{"compound": "WSnS4", "space_group": "Cmmm", "system": "at 3 GPa", "method": "GGA-PBEsol", "density of states within about 0.2 eV of the Fermi level [states/eV per atom]": 0.444}
{"compound": "Pt4GeSi3", "space_group": "Pm, No. 6", "method": "GGA-PBEsol", "density of states within about 0.2 eV of the Fermi level [states/eV per atom]": 0.245}
{"compound": "YBi2", "space_group": "Cmcm, No. 63", "method": "GGA-PBEsol", "remark": "doubtful", "density of states within about 0.2 eV of the Fermi level [states/eV per atom]": 0.526}
{"compound": "β-tin-type InSb", "space_group": "I-4m2", "method": "GGA-PBEsol", "density of states within about 0.2 eV of the Fermi level [states/eV per atom]": 0.401, "mean Fermi velocity [10⁵ m/s]": 12.17}
{"compound": "Ni3Sn4", "space_group": "C2/m, No. 12", "system": "-1% isotropic strain within the (100) plane", "method": "DFT-LDA", "density of states within about 0.2 eV of the Fermi level [states/eV per atom]": 0.384, "energy relative to the unstrained cell [meV/atom]": 2.253, "mean in-plane stress, positive in tension [GPa]": -2.180}
{"compound": "BaTi2HfO6", "space_group": "P4/mmm, No. 123", "system": "with the lattice vectors of SrTi2HfO6", "method": "LAK", "density of states within about 0.2 eV of the Fermi level [states/eV per atom]": 0.483}
{"compound": "Ga3N2As", "space_group": "I-4m2, No. 119", "system": "-4.5% biaxial strain parallel to (100), zero out-of-plane strain", "method": "GGA-PBE", "density of states within about 0.2 eV of the Fermi level [states/eV per atom]": 0.081, "energy relative to the unstrained cell [meV/atom]": 59.80, "mean in-plane stress, positive in tension [GPa]": -14.95}
{"compound": "PdNi", "space_group": "R-3m, No. 166", "method": "WC", "density of states within about 0.2 eV of the Fermi level [states/eV per atom]": 1.515, "mean Fermi velocity [10⁵ m/s]": 3.014, "spin polarisation near the Fermi level [%]": -75.78, "largest spin moment on one atom [μB]": 0.816}
{"compound": "VPtSi", "space_group": "F-43m", "method": "WC", "density of states within about 0.2 eV of the Fermi level [states/eV per atom]": 0.821, "mean Fermi velocity [10⁵ m/s]": 1.662, "spin polarisation near the Fermi level [%]": 95.45, "largest spin moment on one atom [μB]": 0.958}
{"compound": "MoReS2Te2", "space_group": "P3m1, No. 156", "system": "-4.5% isotropic strain within the (0001) plane", "method": "optB88-vdW", "density of states within about 0.2 eV of the Fermi level [states/eV per atom]": 0.320}
{"compound": "VSnS3Se", "space_group": "P3m1, No. 156", "method": "PBE+D3(BJ)", "remark": "doubtful: the average over energy may be far from the value at the Fermi level itself, and can even change the other way", "density of states within about 0.2 eV of the Fermi level [states/eV per atom]": 0.259}
{"compound": "AlB2-type HfB2", "space_group": "P6/mmm", "system": "at 4 GPa", "method": "MS2", "density of states within about 0.2 eV of the Fermi level [states/eV per atom]": 0.096}
{"compound": "rhodium ditelluride (RhTe2)", "space_group": "Pnnm, No. 58", "system": "uniaxial strain ε = +0.5% along [010]", "method": "GGA-PBE", "remark": "doubtful: the average over energy may be far from the value at the Fermi level itself, and can even change the other way", "density of states within about 0.2 eV of the Fermi level [states/eV per atom]": 0.773}
{"compound": "ScB3N4", "space_group": "Pmm2", "method": "DFT-LDA", "density of states within about 0.2 eV of the Fermi level [states/eV per atom]": 0.121}
{"compound": "CdB4Si", "space_group": "Pmmm, No. 47", "method": "DFT-LDA", "density of states within about 0.2 eV of the Fermi level [states/eV per atom]": 0.218}
{"compound": "PtCoB2", "space_group": "P2_1/m, No. 11", "method": "PW91", "density of states within about 0.2 eV of the Fermi level [states/eV per atom]": 0.510}
{"compound": "NbReB", "space_group": "Fmmm, No. 69", "method": "GGA-PBE", "density of states within about 0.2 eV of the Fermi level [states/eV per atom]": 0.673}
{"compound": "antifluorite magnesium plumbide", "system": "+1.5% isotropic strain within the (001) plane", "method": "GGA-PBEsol", "remark": "doubtful: the k-mesh, or the interpolation on it, may be too coarse", "density of states within about 0.2 eV of the Fermi level [states/eV per atom]": 0.119}
{"compound": "Sc2Ni2N3Br3", "space_group": "P-6m2, No. 187", "system": "with the lattice vectors of Sc2Ni2N3Cl3", "method": "GGA-PBE", "density of states within about 0.2 eV of the Fermi level [states/eV per atom]": 0.303, "spin polarisation near the Fermi level [%]": 34.45, "largest spin moment on one atom [μB]": 0.727}
{"compound": "HfWO5", "space_group": "Amm2, No. 38", "method": "GGA-PBE", "remark": "doubtful", "density of states within about 0.2 eV of the Fermi level [states/eV per atom]": 0.066}
{"compound": "Ti2SeS", "space_group": "Imm2, No. 44", "method": "DFT-LDA", "density of states within about 0.2 eV of the Fermi level [states/eV per atom]": 0.194, "mean Fermi velocity [10⁵ m/s]": 2.447}
{"compound": "Nb2MoCN2", "space_group": "P3m1, No. 156", "method": "r2SCAN meta-GGA", "density of states within about 0.2 eV of the Fermi level [states/eV per atom]": 0.191}
{"compound": "IrNiCuAl", "space_group": "P4mm, No. 99", "method": "GGA-PBE", "density of states within about 0.2 eV of the Fermi level [states/eV per atom]": 0.663, "mean Fermi velocity [10⁵ m/s]": 3.193}
{"compound": "CdZnSe2", "space_group": "R-3m, No. 166", "method": "GGA-PBE", "remark": "doubtful", "density of states within about 0.2 eV of the Fermi level [states/eV per atom]": 0.230}
{"compound": "HfSiS", "space_group": "P4/nmm, No. 129", "system": "with the lattice vectors of HfSiSe", "method": "r2SCAN+rVV10", "remark": "doubtful", "density of states within about 0.2 eV of the Fermi level [states/eV per atom]": 0.106}
{"compound": "titanium nitride (TiN)", "method": "GGA-PBEsol", "density of states within about 0.2 eV of the Fermi level [states/eV per atom]": 0.401, "mean Fermi velocity [10⁵ m/s]": 7.368}
{"compound": "CuZr", "space_group": "Cm", "system": "-2% biaxial strain in the (100) plane", "method": "GGA-PBE", "density of states within about 0.2 eV of the Fermi level [states/eV per atom]": 1.013}
{"compound": "NiCu3", "space_group": "Pmmm, No. 47", "system": "-3.6% isotropic strain within the (001) plane", "method": "r2SCAN meta-GGA", "density of states within about 0.2 eV of the Fermi level [states/eV per atom]": 0.467, "mean Fermi velocity [10⁵ m/s]": 5.446}
{"compound": "ZrW2TiSi4", "space_group": "Pmm2, No. 25", "method": "LAK", "density of states within about 0.2 eV of the Fermi level [states/eV per atom]": 0.383}
{"compound": "mercury telluride (HgTe)", "space_group": "P6_3/mmc, No. 194", "method": "GGA-PBE", "density of states within about 0.2 eV of the Fermi level [states/eV per atom]": 0.443, "mean Fermi velocity [10⁵ m/s]": 7.063}
{"compound": "TaSnSe4", "space_group": "P-3m1, No. 164", "system": "+3% isotropic strain within the (0001) plane", "method": "optB88-vdW", "density of states within about 0.2 eV of the Fermi level [states/eV per atom]": 0.459, "energy relative to the unstrained cell [meV/atom]": 18.34, "mean in-plane stress, positive in tension [GPa]": 3.569}
{"compound": "TaGe", "space_group": "F-43m", "method": "AM05", "density of states within about 0.2 eV of the Fermi level [states/eV per atom]": 0.864, "mean Fermi velocity [10⁵ m/s]": 3.625}